Simulation summary

With PBEsol ΔSCF on r2SCAN+rVV10 geometries, we obtain for a surface Si atom (bonded to 3 O, and to F of the adsorbate; 1.5 Å below the adsorbate-free surface's top heavy atom) beside reacted XeF2 (split into FXe (on O) and F (on Si)) on dried a-SiO2 slab with a free OH coverage of 1.4 nm⁻² and strained Si exposed at the surface (coverage 0.69 per nm²) (remark: its lab check passed, but had no case like this; one small patch, and a learned potential made the glass; the surface is metastable, as it has a lower form; other products may be lower) an EB(Si 2p3/2) (adsorbate-free surface E_vac = 0, calibrated to one experimental line) of 109.11 eV and a silicon 2p3/2 core-electron binding energy shift (ΔCEBE) from the same level in the substrate of 0.54 eV.
Calculations on a surface Si atom (bonded to Cl and 2 Si, and to O of the adsorbate; 1.9 Å below the adsorbate-free surface's top heavy atom) beside reacted CF3COOH (inserted into a surface Si-Si bond) on Si(100)-(2×1):Cl with Cl–Si–Si–Cl dimers (coverage 0.85 per nm²) with PBEsol ΔSCF on r2SCAN+rVV10 geometries (remark: other products may be lower) yield an EB(Si 2p3/2) (adsorbate-free surface E_vac = 0, calibrated to one experimental line) of 106.48 eV and a silicon 2p3/2 core-electron binding energy shift (ΔCEBE) from the same level in the substrate of 1.47 eV.